Calculated properties

Task: estimate the r²SCAN result for a (211) slab of Tl2SnI6 (thallium tin iodide) (Fm-3m, no. 225) (remark: perhaps lowered by a distortion).
Answer: surface energy per unit area 0.07 J/m²

Q: What does r²SCAN+rVV10 give for NiAs-type PtBi (P63/mmc)?
A: The magnetic moment per atom is 0.00 μB/atom.

Q: What does r²SCAN give for SiP2 (Pnnm)?
A: The density ρ is 3.10 g/cm³, the energy above the convex hull of competing phases is 46 meV/atom, the E_coh is 3.92 eV per atom and the total density of states (TDOS) at E_F is 0.12 per eV per atom.

Q: What does r²SCAN give for Mo2P (P-62m)?
A: The V/N is 14.2 Å^3/atom.

Q: What does G0W0 from HSE06 give for Zn2MnO3 (zinc manganese oxide) (Cc, no. 9) (start: HSE06)?
A: The G0W0 quasiparticle band gap with an HSE06 starting point is 2.86 eV, the smallest same-spin direct gap from G0W0 on top of HSE06 is 2.87 eV, the spin splitting of the conduction band edge (HSE06+G0W0) is 0.00 eV and the VBM spin splitting (G0W0, HSE06 starting point) is 0.00 eV.

Q: What does HSE06 give for CuF2 (P42/mnm)?
A: The calculated E_g^dir is 4.61 eV.

Task: estimate the r²SCAN+rVV10 result for chalcopyrite BeSiN2 (I-42d, no. 122).
Answer: calculated E_g^dir 4.16 eV

Q: What does r²SCAN+rVV10 give for Li2BeSe2 (lithium beryllium selenide) (Ibam, no. 72)?
A: The magnetic moment per atom is 0.00 μB/atom.

Q: What does r²SCAN give for TmOs2Si2 (thulium osmium silicide) (I4/mmm, no. 139)?
A: The density ρ is 12.28 g/cm³, the energy above the convex hull of competing phases is -103 meV/atom and the total density of states (TDOS) at E_F is 0.54 per eV per atom.

Task: estimate the r²SCAN+U with the gap of HSE06, with independent particles result for Ni2PdPtO6 (nickel palladium platinum oxide) (R3, no. 146).
Answer: film extinction coefficient at 248 nm 1.46 and n (film, λ = 248 nm) 2.71

Q: What does Boltzmann transport at a constant relaxation time (r²SCAN's bands fitted to HSE06's, with spin-orbit coupling) give for CaSnSe2 (I41/amd) (temperature: 300, bands: hse06, doping: 19)?
A: The thermopower at n = 10¹⁹ cm⁻³ and T = 300 K within the constant scattering time approximation is -273 uV/K, the electron conductivity effective mass at room temperature and a carrier concentration of 10¹⁹ cm⁻³ is 0.24 m_e, the n-type complexity factor N_v*K* at room temperature and n = 10¹⁹ cm⁻³ is 6.2, the doping-optimized n-type power factor at room temperature for a 10 fs scattering time is 13.6 μW/(cm K²), the maximum n-type power factor along the best axis at room temperature (τ = 10 fs) is 20.1 μW/(cm K²) and the n-type PF_best/PF_worst at room temperature and the optimal doping for the best axis is 25.6.

Q: What does r²SCAN give for CsBaVSe4 (cesium barium vanadium selenide) (Pnma, no. 62)?
A: The shear modulus μ is 6 GPa and the tensile modulus is 15 GPa.